DFT results

| compound | symmetry | method | energy of formation [eV per atom] |
|---|---|---|---|
| GeSiO₄ | No. 44 | SevenNet-0+D3(BJ) (machine-learned potential) | -2.24 |